Calculated properties

1. Cu3VO6 (Cmc21): r2SCAN+U site magnetic moment (max.) 0.70 μB, saturation magnetic polarisation J_s 0.00 T, energy of the lowest non-ferromagnetic order relative to the ferromagnetic state -1 meV per magnetic atom
2. orthorhombic LiNiMnO₄ (Imma, orthorhombic): r2SCAN+U site magnetic moment (max.) 2.64 μB, saturation magnetic polarisation J_s 0.70 T, energy of the lowest non-ferromagnetic order relative to the ferromagnetic state 4 meV per magnetic atom
3. monoclinic La₅V₂O₁₂ (C2, monoclinic): r2SCAN+U (remark: the magnetic order is undecided) site magnetic moment (max.) 0.75 μB, saturation magnetic polarisation J_s 0.04 T, energy of the lowest non-ferromagnetic order relative to the ferromagnetic state 0.0 meV per magnetic atom
4. VMo2Cr (P4/nmm): r²SCAN site magnetic moment (max.) 2.41 μB, saturation magnetic polarisation J_s 0.00 T, abs((N_↑ − N_↓)/(N_↑ + N_↓)) at E_F 0.00 %, energy of the lowest non-ferromagnetic order relative to the ferromagnetic state -126 meV per magnetic atom
5. monoclinic Sc₂TiN₂ (P2₁/m, monoclinic): r²SCAN site magnetic moment (max.) 0.32 μB, saturation magnetic polarisation J_s 0.00 T, abs((N_↑ − N_↓)/(N_↑ + N_↓)) at E_F 0.00 %, energy of the lowest non-ferromagnetic order relative to the ferromagnetic state -19.8 meV per magnetic atom
6. orthorhombic Ga₂IrO₆ (P2₁2₁2, orthorhombic): r²SCAN site magnetic moment (max.) 0.98 μB, saturation magnetic polarisation J_s 0.00 T, energy of the lowest non-ferromagnetic order relative to the ferromagnetic state -110 meV per magnetic atom
7. tetragonal Mn₂NiAu (I4/mmm, tetragonal): r²SCAN site magnetic moment (max.) 3.99 μB, saturation magnetic polarisation J_s 0.00 T, abs((N_↑ − N_↓)/(N_↑ + N_↓)) at E_F 0.00 %, energy of the lowest non-ferromagnetic order relative to the ferromagnetic state -51 meV per magnetic atom
8. monoclinic MnAu₆Zn (Cm, monoclinic): r²SCAN site magnetic moment (max.) 4.23 μB, saturation magnetic polarisation J_s 0.00 T, abs((N_↑ − N_↓)/(N_↑ + N_↓)) at E_F 0.00 %, energy of the lowest non-ferromagnetic order relative to the ferromagnetic state -35 meV per magnetic atom
9. triclinic La₃Co₂C₃ (P1, triclinic): r²SCAN (remark: the magnetic order is undecided) site magnetic moment (max.) 0.61 μB, saturation magnetic polarisation J_s 0.06 T, abs((N_↑ − N_↓)/(N_↑ + N_↓)) at E_F 11 %, energy of the lowest non-ferromagnetic order relative to the ferromagnetic state 4 meV per magnetic atom
10. monoclinic Ni₃Fe₅AlCr₃O₁₅N (Cm, monoclinic): r²SCAN site magnetic moment (max.) 3.69 μB, energy of the lowest non-ferromagnetic order relative to the ferromagnetic state -238 meV per magnetic atom
11. monoclinic YMn₂GaZr₂N₆ (Cm, monoclinic): HSE site magnetic moment (max.) 3.84 μB, saturation magnetic polarisation J_s 0.00 T, energy of the lowest non-ferromagnetic order relative to the ferromagnetic state -140 meV per magnetic atom
12. monoclinic ErFe₃N₄ (Cm, monoclinic): r²SCAN (remark: 4f moments left out) site magnetic moment (max.) 3.24 μB, saturation magnetic polarisation J_s 0.00 T, abs((N_↑ − N_↓)/(N_↑ + N_↓)) at E_F 0.00 %, energy of the lowest non-ferromagnetic order relative to the ferromagnetic state -552 meV per magnetic atom